Simulation summary

rhombohedral FeF3 (space group R-3c); r²SCAN+U; weak magnetisation μ0M 8.6 mT